First-principles data

monoclinic HfO2(001) after fluorination, with 7.6 F atoms/nm² in bridge sites, N atom (bonded to N, and to Hf of the surface) of intact adsorbed N2, areal coverage of 0.95 per square nanometer by r2SCAN+rVV10 (remark: one of several forms of this termination; the surface is metastable, as it has a lower form) → nitrogen–nitrogen bond length 1.09 Å, r(N_ads–Hf_surf) 2.54 Å, vertical offset Δz from the highest non-H atom of the pre-adsorption surface 1.2 Å
amorphous In-Zn oxide (In:Zn = 1:2), Zn atom (bonded to 4 O; 3.51 Å from the defect) at an O vacancy with one H 2.4 Å away (charge -1; as H on metal; the missing O was bonded to 2 In and 2 Zn; the metals nearest to the vacant site are In at 1.8 Å, Zn at 2.2 Å, In at 2.4 Å, Zn at 2.4 Å and Zn at 3.5 Å) by r2SCAN (remark: such values missed their lab check; a learned potential made the glass; it may ionize in a larger cell; metals trap two of the electrons, and in HSE06 such forms are almost never as stable as charge +1) → QCC C_Q for Zn-67 -15.5 MHz, electric-field-gradient (EFG) asymmetry η 0.47
adsorbed CH3CHCH2 → adsorbed CH3CCH2 + adsorbed H on θ-CuAl2(101) with Al/Cu termination by harmonic transition-state theory on optB88-vdW//rev-vdW-DF2 (remark: the same calculation in rev-vdW-DF2 missed its lab check on barriers) → log10(k_1/s⁻¹), forward step, T = 200 °C 1.6, log10(k_1/s⁻¹), forward step, T = 300 °C 3.6, log10(k_1/s⁻¹), forward step, T = 400 °C 5.0, log10 of the site-normalized backward rate constant in s⁻¹ at unit coverages, 300 °C 2.1, log10 of the fraction of gas-phase collisions with the surface that lead to reaction at 300 °C -9.8
Al [Fm-3m], randomly placed Ge atoms on Al sites, 5.8 per 100 lattice sites by PBEsol → calculated density 3.02 g/cm3, ΔV/V_0 vs. the defect-free crystal with equal site count (uncertainty ≥ 0.5 percentage points) 0.6 %
amorphous In-Zn-O with In:Zn = 5:1, O atom (bonded to 4 In; 3.04 Å from the defect) at an O vacancy (charge +2; the missing O was bonded to 3 In; nearest metals In at 2.2 Å, In at 2.4 Å, In at 2.7 Å, Zn at 2.9 Å and In at 3.4 Å) by r2SCAN (remark: such values missed their lab check; a learned potential made the glass) → C_Q(¹⁷O) -1.88 MHz, electric-field-gradient (EFG) asymmetry η 0.63
MgZnO2 [Pmc2_1], H interstitial defect (H_i), ordered phase of the alloy by r2SCAN → nearest-neighbour distance d_NN of H (neighbour: O), charge +1 0.96 Å, nearest-neighbour distance d_NN of H (neighbour: Zn), charge -1 1.74 Å
nitrogen interstitial close to the amorphous Al2O3/amorphous InGaZnO4 interface, 1.1 Å into the amorphous InGaZnO4 from interface 1, bonded to 1 Ga + 2 O at charge +3, bonded to 1 Al + 1 Ga + 1 O + 1 Zn at charge -1 by TASK (remark: one site in one model; a metastable level in HSE06; the glass itself may hold the carrier; not converged with the cell's size; the same calculation in HSE06 missed its lab check) → thermodynamic charge-state transition energy (+3/+2) measured from the valence band top of amorphous InGaZnO4 0.62 eV
HfSiO4 [I41/amd], Y on Hf's site next to Y on Hf's site, charge 0, spin 1, about C2h symmetry, nucleus: O with 1 Si at 1.68 Å and 2 Y at 2.35 to 2.45 Å, with the most spin, mean of 2 alike by HSE06 → principal component of A(¹⁷O) with the smallest absolute value 36.3 MHz, ¹⁷O principal hyperfine coupling constant (middle by magnitude) 37.3 MHz, largest-magnitude principal value of the ¹⁷O hyperfine tensor -139 MHz, core contribution to the ¹⁷O Fermi contact term 49.2 MHz
VN/Zn0.67Mg0.33O/VN stack in short circuit ((0001)-oriented wurtzite film, V-terminated (111) electrodes), t = 8 cation layers, cation-ordered alloy (minority species in zigzag chains), VN (B1) strained to lattice-match the film, monodomain state by RPBE on r2SCAN+rVV10 geometries (remark: the same calculation in r2SCAN+rVV10 missed its lab check; an electrode reconstructed; an interface reacted; carriers spilled into the film in r2SCAN+rVV10, so barriers and fields reflect a pinned band edge, not the interface; includes any change in the interface's bonding) → electron barrier with polarization pointing away from the electrode minus that with it pointing toward the electrode -1.50 eV
rhombohedral lanthanum aluminate [R-3c], vacancy-Si pair (V_La–Si_Al), lowest-energy configuration for each charge state by HSE06 (remark: rough, as the host's stress is far from linear; not checked against measurements) → ΔV_rel (q = -2, E_F = E_V) -6.7 Å³, relaxation volume (charge state -2, electron reservoir at the CBM) -3.8 Å³, sensitivity of the defect formation energy to biaxial tensile strain in the (001) plane, charge state -2, electron chemical potential at the VBM 203 meV/%, dE_f/dε (uniaxial stress ∥ [100], tensile ε > 0, q = -2, E_F = E_VBM) 45 meV/%
SrF2 (111) surface, reaction Sr* + 2 F* + 2 HBr(g) → Sr vacancy + SrBr2(g) + 2 HF(g) at a top Sr atom (originally bonded to 7 F), surface unit cell of 1.29 nm² by RPBE//r2SCAN+rVV10 (remark: r2SCAN+rVV10 missed its lab check on which materials etch) → energy change of the overall reaction per etched atom 4.41 eV
amorphous In-Ga oxide (In:Ga = 1:1), O atom (bonded to 1 In and 2 Ga; to 2 In and 2 Ga without the defect; 2.60 Å from the defect) at an O vacancy (charge +2; the missing O was bonded to 3 In and 1 Ga; nearest metals In at 2.1 Å, Ga at 2.2 Å, In at 2.3 Å, In at 2.6 Å and Ga at 3.4 Å) by r2SCAN (remark: such values missed their lab check; a learned potential made the glass) → C_Q(¹⁷O) 4.96 MHz, electric-field-gradient (EFG) asymmetry η 0.56